With MACE-MPA-0+D3(BJ) (machine-learned potential), we obtain for a neutral Ti monovacancy (VTi) in S$_{3}$SeSnTi (P3m1) (24-atom cell, chemical potentials of the pure elements) an E$_{f}$ of 6.26 eV.
With PET-MAD-S 1.6 (machine-learned potential), we obtain for a neutral Ag monovacancy (VAg) in AgInSe$_{2}$ (P4/nmm) (32-atom cell, chemical potentials of the pure elements) an E$_{f}$ of 0.33 eV.
Calculations on a neutral In monovacancy (VIn) in rock-salt InP (Fm$\bar{3}$m) (supercell of 32 atoms, under indium-rich conditions) with PBE+D2 (remark: doubtful: it includes the strain energy of another functional's geometry) yield an E$_{f}$ of 2.36 eV.
Calculations on a neutral N monovacancy (VN) (site 6 of 6) in Al$_{2}$In$_{3}$N$_{6}$Sc (P3m1) (36-atom cell, chemical potentials of the pure elements) with MACE-MPA-0+D3(BJ) (machine-learned potential) yield an E$_{f}$ of 0.70 eV.
Calculations on a neutral Ru monovacancy (VRu) in B2 RuZr (Pm$\bar{3}$m) (supercell of 32 atoms, under zirconium-rich conditions) with MACE-MPA-0 (machine-learned potential) yield an E$_{f}$ of 0.78 eV.
Calculations on neutral antisite In on the Si sublattice (InSi) (8-fold site) in BaIn$_{4}$Si$_{3}$ (P4/mmm) (32-atom cell, chemical potentials of the pure elements) with PBE yield an E$_{f}$ of -0.56 eV.
With PBE, we obtain for a neutral interstitial H atom (H$_{i}$) in Ag$_{2}$BaSe$_{2}$ (I4/mmm) (25-atom cell, chemical potentials of the pure elements) an E$_{f}$ of 1.40 eV.
With PBE, we obtain for neutral antisite Ti on the Hf sublattice (TiHf) in C$_{2}$HfTi (R$\bar{3}$m) (28-atom cell, chemical potentials of the pure elements) an E$_{f}$ of 0.32 eV.